Formula	Space group	System	Theory	Remark	E_surf [J/m^2]
CuMoO4(110) slab	Cmcm	9.6-Å-thick slab	HSE06	doubtful: it includes the strain energy of another functional's geometry	2.39
TbSeO3Cl(010) slab	Pnma	3.5-Å-thick slab	HISS	doubtful: it includes the strain energy of another functional's geometry	0.47
V7Fe6(10-11) slab	R-3m	8.0-Å-thick slab	PET-OMat-S (machine-learned potential)	-	2.71
Mg5Ni(110) slab	P4/mmm	8.8-Å-thick slab	HSE06	doubtful: it includes the strain energy of another functional's geometry	0.88
TlHgCl3(001) slab	Pnma	13.9-Å-thick slab	PBEsol	-	0.07
Ca3Sn(0001) slab	P6_3/mmc	8.3-Å-thick slab	r²SCAN	-	0.70
LuHOSe(010) slab	P2_1/m	3.9-Å-thick slab	r²SCAN	-	0.55
Sc3NiZn2(110) slab	P4/mmm	9.1-Å-thick slab	r²SCAN	-	1.41
Y2NiZn(110) slab	Fm-3m	12.1-Å-thick slab	SevenNet-l3i5 (machine-learned potential)	-	0.66
Mg5Bi	R32	(10-10) surface, 9.6 Å film	TM	doubtful: it includes the strain energy of another functional's geometry	0.77
Ca2AuBi(110) slab	Fm-3m	5.3-Å-thick slab	HSE12	doubtful: it includes the strain energy of another functional's geometry	0.57
MgZrRh(001) slab	Pnma	4.1-Å-thick slab	PBEsol	-	1.95
HfNbCN(11-20) slab	P3m1	4.7-Å-thick slab	r2SCAN+SOC	doubtful: it includes the strain energy of another functional's geometry	3.04
InGaAl3Sb5(010) slab	Cm	6.6-Å-thick slab	r²SCAN	-	0.62
ZrNb2Mo2(001) slab	Cmcm	9.3-Å-thick slab	LDA	doubtful: it includes the strain energy of another functional's geometry	2.54
AuCu	I41/amd	(100) surface, 11.3 Å film	PBEsol	-	1.46
Ni5As	C2/m	(110) surface, 8.1 Å film	PET-OMat-S (machine-learned potential)	-	1.56
Nb2Mo3(110) slab	P4/mmm	6.7-Å-thick slab	r²SCAN	-	2.92
CaPtAs(110) slab	Pmc2_1	3.9-Å-thick slab	PBEsol	-	0.83
Cs2RbGaF6	Fm-3m	(110) surface, 12.9 Å film	rev-vdW-DF2	doubtful: it includes the strain energy of another functional's geometry	0.44
Ca4Pd2N(100) slab	I4/mmm	9.3-Å-thick slab	PBEsol	-	0.65
Rh2AsBi(100) slab	P2_1/c	7.6-Å-thick slab	r2SCAN+SOC	-	0.57
CaNbRh2(110) slab	P4/mmm	8.9-Å-thick slab	r²SCAN	-	1.37
CoCu2Al3(11-20) slab	P3m1	4.1-Å-thick slab	vdW-DF-cx	doubtful: it includes the strain energy of another functional's geometry	1.89
Rh2Ge(100) slab	Pnma	10.8-Å-thick slab	HISS	doubtful: it includes the strain energy of another functional's geometry	2.06
ZrPbO4	I41/a	(110) surface, 5.5 Å film	PBEsol	-	1.28
Pd3Au3Ag(0001) slab	P6_3/m	11.7-Å-thick slab	PBEsol	-	1.25
Cr2Pt6B(111) slab	Fm-3m	18.4-Å-thick slab	MS-PBEl	doubtful: it includes the strain energy of another functional's geometry	1.71
HfNb2Mo8(100) slab	C2/m	7.8-Å-thick slab	r2SCAN+rVV10+SOC	doubtful: it includes the strain energy of another functional's geometry	3.50
B5PAs2Sb2	Imm2	(010) surface, 5.2 Å film	MS-PBEl	doubtful: it includes the strain energy of another functional's geometry	1.34
Ti4NbGa3	I4/mmm	(100) surface, 10.9 Å film	PET-OMAD-S (machine-learned potential)	-	1.79
HfTaSi2C4(11-20) slab	P3m1	8.1-Å-thick slab	rMS-RPBEl	doubtful: it includes the strain energy of another functional's geometry	1.56